{"compound": "wurtzite ZnO co-doped with Na (25% of cation sites) and In (25% of cation sites)", "system": "stress-free, one Zn24Na12In12O48 SQS, homogeneous ferroelectric reversal along the path through the layered-hexagonal nonpolar reference", "method": "r2SCAN+rVV10", "remark": "not checked against measurements", "energy of the reversed state relative to the start, with the dopants left in place [meV per formula unit]": -4.8, "spontaneous polarization (half the charge switched along c) [μC/cm²]": 55.2}
{"compound": "vacancy-compensated Gd-doped Pca2₁ HfO2, Gd on 6.25% of cation sites and vacancies on 1.56% of O sites", "system": "(001) thin film, in-plane biaxial strain +2%, one Hf30Gd2O63 quasirandom supercell, homogeneous ferroelectric switching along the polar/spacer layer-exchange path", "method": "DFT (LDA)", "remark": "not checked against measurements", "energy of the reversed state relative to the start, with the dopants left in place [meV per formula unit]": 13.2, "spontaneous polarization (half the charge switched along c) [μC/cm²]": 45.7}
{"compound": "polar orthorhombic (Pca21) HfO2 with Ca on 6.25% of the cation sites and compensating vacancies on 3.12% of the O sites", "system": "(001) film at 0% biaxial strain, one quasi-random Hf30Ca2O62 cell, uniform polarization reversal with the polar and spacer layers swapping roles", "method": "DFT (r2SCAN)", "remark": "not checked against measurements", "energy of the reversed state relative to the start, with the dopants left in place [meV per formula unit]": 43.3, "spontaneous polarization (half the charge switched along c) [μC/cm²]": 45.1}
{"compound": "oxygen-deficient ferroelectric o-phase ZrO2 (Pca2_1), uncompensated, O-site vacancy fraction 1.56%", "system": "film normal (001), 0% biaxial strain, Zr32O63 supercell, collective polarization reversal by polar-spacer layer role swap", "method": "DFT (r2SCAN)", "remark": "not checked against measurements", "energy of the reversed state relative to the start, with the dopants left in place [meV per formula unit]": 7.8, "spontaneous polarization (half the charge switched along c) [μC/cm²]": 52.1}
{"compound": "calcium-doped wurtzite ZnO (25% of cation sites)", "system": "(0001) film, -1% biaxial strain, Zn36Ca12O48 SQS cell, homogeneous polarization switching via the h-BN-like structure", "method": "DFT-PBEsol", "remark": "not checked against measurements", "energy of the reversed state relative to the start, with the dopants left in place [meV per formula unit]": 5.1, "spontaneous polarization (half the charge switched along c) [μC/cm²]": 77.3}
{"compound": "Ca- and Mo-codoped o-ZrO2 (Pca2₁), Ca at 6.25% and Mo at 6.25% of the cation sublattice", "system": "zero stress, one Zr28Ca2Mo2O64 SQS supercell, coherent switching path through the t-phase", "method": "DFT (r2SCAN)", "remark": "not checked against measurements", "energy of the reversed state relative to the start, with the dopants left in place [meV per formula unit]": -8.1, "spontaneous polarization (half the charge switched along c) [μC/cm²]": 48.7}
{"compound": "Ca- and Ta-codoped o-ZrO2 (Pca2₁), Ca at 6.25% and Ta at 12.5% of the cation sublattice", "system": "unstressed, a single quasi-random Zr26Ta4Ca2O64 supercell, uniform P reversal in which polar and spacer layers trade places", "method": "DFT-PBEsol", "remark": "not checked against measurements", "energy of the reversed state relative to the start, with the dopants left in place [meV per formula unit]": 3.8, "spontaneous polarization (half the charge switched along c) [μC/cm²]": 52.3}
{"compound": "Pca21-phase HfO2 with lanthanum on 6.25% of its cation sites, 1.56% of its O sites vacant to compensate and a further 1.56% vacant without compensation", "system": "unstressed, a single quasi-random Hf30La2O62 supercell, uniform P reversal in which polar and spacer layers trade places", "method": "DFT (r2SCAN)", "remark": "not checked against measurements; an electronic state is unsure", "energy of the reversed state relative to the start, with the dopants left in place [meV per formula unit]": 25.5, "spontaneous polarization (half the charge switched along c) [μC/cm²]": 42.1}